DFT results

Calculations on a Hf atom (bonded to 4 N, and to C of the surface) of intact adsorbed Hf(NMe2)4 on bare (11-20) face of 4H-SiC (θ = 0.93 nm⁻²) with r2SCAN+rVV10 (remark: partly dissociated, with a bond stretched by over 18%) yield a minimum bond distance r_min(Hf–N) of 2.05 Å, a longest Hf–N bond length of 2.43 Å, a Hf–C bond length to the surface of 2.18 Å and a height above the topmost non-hydrogen atom of the adsorbate-free surface of 1.9 Å.